DFT results

r2SCAN run on low-density a-InGaZnO4 model with ρ = 5.24 g·cm⁻³, O atom (neighbours Zn at 1.95 Å (which has 4 O), Ga at 1.96 Å (4 O), In at 2.11 Å (5 O), In at 2.26 Å (6 O); 2.46 Å from the defect) at interstitial H (charge -1; as H on metal; nearest metals Ga at 1.6 Å, Ga at 1.8 Å, Ga at 2.6 Å, Zn at 2.7 Å and Zn at 3.4 Å) (remark: such values missed their lab check; a learned potential made the glass; usually not the lowest form at this charge) finished: quadrupole coupling C_Q of ¹⁷O = 3.46 MHz, field-gradient asymmetry η = 0.24